Computed values

tetragonal BaYSe₂F (space group P4/mmm), -3% equibiaxial strain in (001)
functional: PET-MAD-S 1.6 (machine-learned potential)
energy relative to the unstrained cell: 24.51 meV/atom
mean in-plane stress, positive in tension: -5.042 GPa